compound & symmetry & method & enthalpy of formation [eV/atom] \\
\hline
La2Ru4ZnGe3 & P-4m2 & HSE06 & -0.6 \\
Mo$_{4}$TaTi & P-3m1 & PET-OMat-S (machine-learned potential) & -0.1 \\